Crystal; System; Theory; Remark; Result
adsorbed Ru(CO)5 on Ru(0001) with preadsorbed CO at 7.5 per nm²; surface cell area 1.59 nm²; optB88-vdW//rev-vdW-DF2; "the same calculation in rev-vdW-DF2 missed its lab check on clean surfaces; a ligand is bound by another atom than usual; an adsorbed state may be short-lived"; surface binding energy of the adsorbate, Eb (negative if bound) -3.33 eV
H2O2 adsorbed on bare hexagonal La2O3(0001); undissociated, 0.83 molecules/nm²; HSE06-D3//r2SCAN+rVV10; at best metastable, as a reacted form is lower in r2SCAN+rVV10; adsorption energy, negative when adsorption is favourable -0.94 eV
AlI3(ads) on NiAl(100) with Al termination; -; optB88-vdW//rev-vdW-DF2; "the same calculation in rev-vdW-DF2 missed its lab check; some starts fell apart, so it may be short-lived"; "surface binding energy of the adsorbate, Eb (negative if bound) -3.18 eV; formation energy referenced to solid Al and gas-phase HI and H2 -6.13 eV"
WF6 on a (2×2)-O overlayer at fcc hollows on Pt(111), θ_O = 1/4 ML; undissociated, 0.94 molecules/nm²; vdW-DF2; not checked against measurements; adsorption energy, negative when adsorption is favourable -0.32 eV
ScI3 adsorbed on Al/Sc-terminated Al3Sc(111) precovered with 5.2 I per nm²; 1.16 nm² cell; rev-vdW-DF2; "this method missed its lab check on clean surfaces; an adsorbed state may be short-lived"; "surface binding energy of the adsorbate, Eb (negative if bound) -0.84 eV; weakening of adsorption relative to the clean surface (positive if weaker) 2.76 eV"
SiH4 adsorbed on Si-terminated PtSi(011) (axes b < a < c) precovered with 5.1 F per nm²; 1.58 nm² cell; r2SCAN+rVV10//rev-vdW-DF2; "the same calculation in rev-vdW-DF2 missed its lab check on clean surfaces; it may split as it lands"; "surface binding energy of the adsorbate, Eb (negative if bound) -0.30 eV; weakening of adsorption relative to the clean surface (positive if weaker) -0.06 eV"
otherwise bare ZrN(100) slab with adsorbed methanol; undissociated, 0.73 molecules/nm²; RPBE; "the same calculation in r2SCAN+rVV10 missed its lab check; the program warned about an electronic state"; adsorption energy, negative when adsorption is favourable -0.32 eV
CH3 adsorbed on the Rh-precovered (15.8 nm⁻²), Al/Rh-terminated (110) surface of RhAl; surface cell area 1.01 nm²; RPBE//rev-vdW-DF2; the same calculation in rev-vdW-DF2 missed its lab check on clean surfaces; "surface binding energy of the adsorbate, Eb (negative if bound) -1.68 eV; weakening of adsorption relative to the clean surface (positive if weaker) -0.33 eV"
GeH4 adsorbed on 4H-SiC(0001), with one H on each top Si atom; coverage 1.02 per nm², intact; rev-vdW-DF2//r2SCAN+rVV10; not checked against measurements; adsorption energy, negative when adsorption is favourable -0.14 eV
Si3H8 on tetragonal MoSi2(112), Si-terminated, precovered with PF3 (4.0 nm⁻²); surface cell area 1.24 nm²; r2SCAN+rVV10//rev-vdW-DF2; "the same calculation in rev-vdW-DF2 missed its lab check on clean surfaces; the surface itself rearranges; the layer rearranges into a lower form than its reference; an adsorbed state may be short-lived; the layer has a lower arrangement that the search missed; the search may have missed a lower arrangement of the layer"; "surface binding energy of the adsorbate, Eb (negative if bound) -0.54 eV; weakening of adsorption relative to the clean surface (positive if weaker) -0.02 eV"
CF2 on the fully Ge–H terminated Ge(110) surface; undissociated, 0.74 molecules/nm²; RPBE-D3//r2SCAN+rVV10; "not checked against measurements; at best metastable, as a reacted form is lower in r2SCAN+rVV10"; adsorption energy, negative when adsorption is favourable -0.33 eV
TiCl4 adsorbed on Al-terminated γ-TiAl(110) precovered with 17.5 Al per nm²; surface cell area 1.37 nm²; r2SCAN+rVV10//rev-vdW-DF2; "the same calculation in rev-vdW-DF2 missed its lab check on clean surfaces; the slab's lower magnetic state isn't used"; "surface binding energy of the adsorbate, Eb (negative if bound) -0.85 eV; weakening of adsorption relative to the clean surface (positive if weaker) 1.78 eV"
Mo(PF3)6 on Mo(110) with 3.4 preadsorbed I atoms per nm²; surface cell area 1.75 nm²; r2SCAN+rVV10//rev-vdW-DF2; "the same calculation in rev-vdW-DF2 missed its lab check on clean surfaces; a ligand is bound by another atom than usual"; surface binding energy of the adsorbate, Eb (negative if bound) -1.03 eV
MeOH adsorbed on amorphous Ta2O5 with 4.7 OH per nm²; coverage 0.79 per nm², intact; RPBE-D3//r2SCAN+rVV10; "not checked against measurements; one small patch, and a learned potential made the glass; the surface is metastable, as it has a lower form"; adsorption energy, negative when adsorption is favourable -0.84 eV
CF2/TaC(100), clean surface; undissociated, 0.78 molecules/nm²; r2SCAN+rVV10; "this method missed its lab check; at best metastable, as a reacted form is lower in r2SCAN+rVV10"; adsorption energy, negative when adsorption is favourable -2.00 eV
InMe3 adsorbed on α-quartz SiO2(0001) with 9.7 F per nm²; undissociated, 0.70 molecules/nm²; RPBE-D3//r2SCAN+rVV10; not checked against measurements; adsorption energy, negative when adsorption is favourable -0.32 eV
SiH3Cl adsorbed on Si-terminated NiSi2(111) precovered with 15.6 Si per nm²; 1.15 nm² cell; RPBE//rev-vdW-DF2; the same calculation in rev-vdW-DF2 missed its lab check on clean surfaces; "surface binding energy of the adsorbate, Eb (negative if bound) 0.16 eV; weakening of adsorption relative to the clean surface (positive if weaker) 0.01 eV"
ZnEt2 adsorbed on GaN(10-10), with one F on each top Ga and one H on each top N; undissociated, 1.01 molecules/nm²; HSE06-D3//r2SCAN+rVV10; not checked against measurements; adsorption energy, negative when adsorption is favourable -0.87 eV
Zr(NMe2)4 adsorbed on Si(111), with one CH3 on each top Si atom; undissociated, 0.87 molecules/nm²; r2SCAN+rVV10; not checked against measurements; adsorption energy, negative when adsorption is favourable -0.59 eV
NH3 adsorbed on N-precovered (5.9 nm⁻²) Si-terminated NbSi2(10-12); surface cell area 1.53 nm²; r2SCAN+rVV10//rev-vdW-DF2; "the same calculation in rev-vdW-DF2 missed its lab check on clean surfaces; the surface itself rearranges; the layer rearranges into a lower form than its reference; an adsorbed state may be short-lived"; "surface binding energy of the adsorbate, Eb (negative if bound) -1.25 eV; weakening of adsorption relative to the clean surface (positive if weaker) -0.28 eV"
SiCl2 adsorbed on F-precovered (14.8 nm⁻²) Si-terminated Mo3Si(110); surface cell area 1.35 nm²; optB88-vdW//rev-vdW-DF2; "the same calculation in rev-vdW-DF2 missed its lab check on clean surfaces; the surface itself rearranges; the layer rearranges into a lower form than its reference; the layer has a lower arrangement that the search missed; may include a further rebuilding of the surface"; surface binding energy of the adsorbate, Eb (negative if bound) -1.61 eV
Ir(MeCp)(cod) adsorbed on Ir(211) precovered with 7.7 CO per nm²; 1.82 nm² cell, cod: 1,5-cyclooctadiene; rev-vdW-DF2; this method missed its lab check on clean surfaces; surface binding energy of the adsorbate, Eb (negative if bound) -1.37 eV
SiH2Cl2 adsorbed on fluorinated MgO(111), with 13.1 bridging F per nm²; coverage 1.09 per nm², intact; rev-vdW-DF2//r2SCAN+rVV10; not checked against measurements; adsorption energy, negative when adsorption is favourable -0.24 eV
BCl3 adsorbate on a GaAs(100)-(2×2) slab ending in As dimers that each hold one H atom; undissociated, 0.78 molecules/nm²; rev-vdW-DF2//r2SCAN+rVV10; not checked against measurements; adsorption energy, negative when adsorption is favourable -0.62 eV